Computed values

Compound; Space group; Case; Theory; Remark; Result
4H-SiC; No. 186; F_i-F_i pair, 4H polytype, charge -1, spin 1/2, about Cs symmetry, nucleus: C with 3 Si at 1.81 to 1.86 Å, with the most spin; r2SCAN on HSE06 geometries; "this charge is never the stable one; in a test radical the isotropic part was over 25% off the all-electron value"; "isotropic ¹³C hyperfine coupling a 139 MHz; axial ¹³C hyperfine coupling b (A∥ = a + 2b) 71.4 MHz"
cubic diamond (C); -; point defect v_C, charge -1, spin 3/2, about Td symmetry, nucleus: C with 4 C at 1.50 to 1.55 Å, 1.5 Å from the atom with the most spin, mean of 12 alike; DD-PBE0 on HSE06 geometries; -; "isotropic ¹³C hyperfine coupling a -5.40 MHz; axial ¹³C hyperfine coupling b (A∥ = a + 2b) 0.77 MHz; net spin on the atom (in its Voronoi cell) 0.002 electrons"